monoclinic Ag1 Cu1 O3 Sb1 (No. 7), at the lattice parameters of CuAgBiO3 by r²SCAN → vt (polycrystal) 1.651 km/s, Debye temperature ΘD from the average sound velocity 227.5 K
triclinic Co1 Ge2 Hf2 Ni1 Si2 (No. 1), P1-type order, 50% pairs of dissimilar atoms by PET-OMat-S (machine-learned potential) → vt (polycrystal) 1.998 km/s, Debye temperature ΘD from the average sound velocity 272.8 K
Al3BAs4 (Cm) by GGA-PBEsol → vt (polycrystal) 3.452 km/s, Debye temperature ΘD from the average sound velocity 417.6 K
hcp Sc by GGA-PBEsol → vt (polycrystal) 3.306 km/s, Debye temperature ΘD from the average sound velocity 380.7 K [experiment: transverse speed of sound 3.07 km/s, Debye temperature 345.3 K]
tetragonal Ce1 O1 Ru1 Sb1 (No. 129) by GGA-PBEsol → vt (polycrystal) 2.391 km/s, Debye temperature ΘD from the average sound velocity 302.3 K
hexagonal Co1 Ge1 V1 (No. 186) by r²SCAN → vt (polycrystal) 3.243 km/s, Debye temperature ΘD from the average sound velocity 458.8 K
hexagonal Al3 Co1 Hf2 (No. 194) by r²SCAN → vt (polycrystal) 3.526 km/s, Debye temperature ΘD from the average sound velocity 458.5 K
Cs2NiF4 (I4/mmm) by GGA-PBEsol → vt (polycrystal) 1.760 km/s, Debye temperature ΘD from the average sound velocity 223.3 K
hexagonal Al1 Cr2 N1 (No. 194) by GGA-PBEsol → vt (polycrystal) 4.143 km/s, Debye temperature ΘD from the average sound velocity 623.2 K
monoclinic Ca1 La3 Pt2 Si2 (No. 8) by PET-MAD-S 1.6 (machine-learned potential) → vt (polycrystal) 1.691 km/s, Debye temperature ΘD from the average sound velocity 192.9 K
triclinic Ni2 Pd1 Pt1 Si4 (No. 1), P1-type order, 67% pairs of dissimilar atoms by MACE-MPA-0 (machine-learned potential) → vt (polycrystal) 2.931 km/s, Debye temperature ΘD from the average sound velocity 409.8 K
tetragonal Fe3 Nb1 Ta2 (No. 123) by GGA-PBEsol → vt (polycrystal) 2.351 km/s, Debye temperature ΘD from the average sound velocity 328.0 K
cubic Se1 Y1 (No. 216) by DFT-LDA → vt (polycrystal) 1.137 km/s, Debye temperature ΘD from the average sound velocity 123.1 K
tetragonal Al1 Mn5 Pb2 (No. 139) by HSE03 (remark: doubtful: it relaxed to a cell whose proportions differ from the given one's by over 8%) → vt (polycrystal) 1.479 km/s, Debye temperature ΘD from the average sound velocity 181.7 K
tetragonal Li2 Pb1 S2 Se2 Sn1 (No. 113) by PET-OMat-S (machine-learned potential) → vt (polycrystal) 1.647 km/s, Debye temperature ΘD from the average sound velocity 184.8 K
Al4N3P (Amm2) by vdW-DF2 → vt (polycrystal) 5.574 km/s, Debye temperature ΘD from the average sound velocity 775.3 K
Pb2SeS3 (Pmc21) by PET-MAD-S 1.6 (machine-learned potential) → vt (polycrystal) 1.921 km/s, Debye temperature ΘD from the average sound velocity 218.9 K
hexagonal Ge1 Mn2 Ni3 (No. 194) by GGA-PBEsol → vt (polycrystal) 3.068 km/s, Debye temperature ΘD from the average sound velocity 444.7 K
monoclinic Li2 Sn1 Te3 (No. 8), atomic ordering with Cm symmetry by SevenNet-0 (machine-learned potential) → vt (polycrystal) 1.158 km/s, Debye temperature ΘD from the average sound velocity 121.3 K
tetragonal ordered AlAs0.75Sb0.25 (No. 115) by r²SCAN → vt (polycrystal) 3.266 km/s, Debye temperature ΘD from the average sound velocity 372.2 K
NiAs-type ZrTe by r²SCAN → vt (polycrystal) 2.787 km/s, Debye temperature ΘD from the average sound velocity 318.9 K
Mn2Ru4SiGe (P4/mmm) by r²SCAN → vt (polycrystal) 3.707 km/s, Debye temperature ΘD from the average sound velocity 522.5 K
orthorhombic ordered In0.6Al0.4Sb0.8As0.2 (No. 44) by r²SCAN → vt (polycrystal) 2.310 km/s, Debye temperature ΘD from the average sound velocity 242.8 K
VNiSi (P63/mmc) by r²SCAN → vt (polycrystal) 3.699 km/s, Debye temperature ΘD from the average sound velocity 541.8 K